The band of the symmetric Mo-F stretch of F bonded to Mo (one mode per cell) at the reacting site after the step O-H* + MoF6 → O-MoF5* + HF on hydroxylated monoclinic HfO2(-111), with 2.3 terminal OH and 2.3 bridging OH per nm² (1.3 nm² cell) was studied in DFT (PBEsol) (remark: other bonds also changed, which the equation doesn't show; the product may have lower forms), where its bond length averaged over the stretching bonds equals 1.843 Å.
Within RPBE//rev-vdW-DF2, the reaction CH3OH* → CH2OH* + H* on Mo/Si-terminated tetragonal MoSi2(110) (remark: the barrier may be too low, as DFT didn't follow the whole path) is found to have an activation barrier relative to the adsorbed reactant of 1.33 eV and an apparent activation energy relative to the gas-phase reactant of 1.05 eV.